Simulation summary

PBEsol gives the band of the O-H stretch of hydrogen-bonded OH bonded to two Al and Ru (one mode per cell) at the reacting site after the step Ru(chd)(CO)3 → Ru(chd)(CO)2* + CO (chd = 1,3-cyclohexadiene) on hydroxylated α-Al2O3(0001), with 15.3 bridging OH per nm² (1.4 nm² cell) (remark: such values missed their lab check in r2SCAN+rVV10; the product may have lower forms) a harmonic frequency of 3275 1/cm.

rev-vdW-DF2 predicts that solid Ni(C12H15N2Si)2 (C12H15N2Si has SMILES C[Si](C)(C)[N-]c1cccc2cccnc12) (molecular crystal, space group C2/c, 4 formula units per primitive cell) (remark: this method missed its lab check on differences between like compounds; this functional's sublimation energies depend on the pseudopotentials) has a magnitude of the static lattice energy (vibrations neglected) of 157.8 kJ mol⁻¹, a sublimation enthalpy at 298 K from the static energy with a −2RT correction of 152.8 kJ mol⁻¹, a cohesive energy of the crystal relative to unrelaxed molecules of 165.9 kJ mol⁻¹ and a single-molecule energy change on optimisation in vacuo from the solid-state geometry of -8.1 kJ mol⁻¹.

r2SCAN gives a Zn atom (bonded to 4 O; 2.76 Å from the defect) at interstitial H (charge -1; as H on metal; nearest metals Ga at 1.6 Å, Zn at 2.2 Å, Zn at 2.8 Å, Ga at 2.9 Å and Ga at 3.0 Å) in amorphous Ga-Zn oxide (Ga:Zn = 5:1) (remark: such values missed their lab check; a learned potential made the glass; usually not the lowest form at this charge) a ⁶⁷Zn quadrupole coupling constant (C_Q) of 21.2 MHz and a quadrupole asymmetry parameter η of 0.05.

PBEsol gives the band of the C-C stretch of CH3 bonded to C (mixed with the rock of CH3 bonded to C; the 2nd highest in wavenumber of 3 such; 2 modes per cell) at the reacting site after the step N-H* + Mo(NtBu)2(NMe2)2 → N-Mo(NtBu)2(NMe2)* + HNMe2 on β-Si3N4(0001) with 6.0 NH2 and 6.0 NH per nm² (1.5 nm² cell) (remark: not checked against measurements; the product may have lower forms; rough, from few k-points) an infrared intensity per cell, sum of the two in-plane polarizations of 9.6 km/mol.

r2SCAN+rVV10//rev-vdW-DF2 predicts that the reaction Ir(CH2CHCH2)(CO)3* + O* → Ir(CO)3* + CH2CH(CH2)O* on Ir(100) (remark: the same calculation in rev-vdW-DF2 missed its lab check; no saddle was found on the path) has an activation energy along the proposed path, from separately adsorbed reactants of 2.40 eV.

HISS gives a Si vacancy paired with substitutional vanadium on the Si site in 4H-SiC (on the hexagonal site of Si and the quasi-cubic site of Si, net spin 0 μB at charge +1 and 1 μB at charge 0, in a metastable form at charge +1) (remark: the same atoms are lower as another defect; the spin is unsure; may be a broken-symmetry spin state; a lower electronic state was found; such values missed their lab check) a PL band width W(0 K) for electron capture by the +1 state of 0.41 eV.

RPBE//rev-vdW-DF2 predicts that Al(C2H5)3 adsorbed on Al-terminated θ-CuAl2(001) precovered with 2.2 hfac per nm² (1.83 nm² cell, hfac: hexafluoroacetylacetonate) (remark: the same calculation in rev-vdW-DF2 missed its lab check on clean surfaces; the layer rearranges into a lower form than its reference; the search may have missed a lower arrangement of the layer; the clean surface's cell may differ in width; it binds differently on the clean surface) has a ΔΔE_ads vs. clean surface (positive = weaker binding) of 0.47 eV.

r2SCAN+rVV10 gives OH adsorbed on α-cristobalite SiO2(101) with 4.9 Cl per nm² (coverage 0.61 per nm², intact) (remark: at best metastable, as a reacted form is lower in r2SCAN+rVV10) a shortest bond from adsorbate O to surface Si of 1.80 Å and a largest O-H bond length change upon adsorption of -0.001 Å.

RPBE on r2SCAN+rVV10 geometries gives a short-circuited Mo(110)/Hf0.5Zr0.5O2(001)/Mo(110) capacitor with a polar Pca2_1 film (8 cation planes thick, ordered alloy, bcc Mo strained to fit the film, abrupt single-domain model, polarization counted from cubic fluorite, with Mg in place of all the outermost cations and 1 O removed for each outermost cation at its top interface, polarized toward the top interface) (remark: the same calculation in HSE06 missed its lab check; the film became distorted at an interface) an E_C − E_F at the interface that the polarisation points away from of 1.51 eV, an electron SBH at the interface on the head side of the polarization vector of 2.20 eV, a hole Schottky barrier height with polarization pointing away from the interface of 2.65 eV and a hole barrier height for polarization directed toward the interface of 1.96 eV.

HSE06 gives the N–Cu complex (N_As–Cu_Ga) in zinc-blende GaAs (in its lowest form at each charge) a lowest eigenvalue of the elastic dipole tensor in charge state -2, with the Fermi level at the VBM (positive for lattice expansion) of -15.6 eV, an intermediate principal value of the elastic dipole tensor (positive = expansive) for charge state -2, Fermi level at the VBM of -15.6 eV and a largest principal elastic dipole component, q = -2, Fermi level referenced to and set at the VBM (positive sign for lattice dilation) of -12.9 eV.

ωB97X-D3(BJ) gives gaseous CoCp(C2Me2)⁻ (doublet, anion of: (2-butyne)(cyclopentadienyl)cobalt) a Hirshfeld atomic charge of Co of 0.00 e, a Hirshfeld partial charge on the cyclopentadienyl (Cp) ligand of -0.49 e, a Hirshfeld charge on the 2-butyne ligand of -0.51 e, a Hirshfeld atomic spin population of cobalt of 1.01, a Hirshfeld spin population of the cyclopentadienyl (Cp) group of 0.04 and a Hirshfeld spin population on the 2-butyne ligand of -0.05.

r2SCAN+rVV10 gives a B atom (bonded to 3 Cl, and to 3 Co of the surface) of intact adsorbed BCl3 on pristine cobalt (0001) substrate (coverage 1.19 per nm²) (remark: at best metastable, as a reacted form is lower) a r(B-Cl) of 1.90 Å, a shortest B–Co_surf bond distance of 2.20 Å, a d_max(B–Co) to the surface of 2.23 Å and a z − z(top heavy atom of the adsorbate-free surface) of 1.8 Å.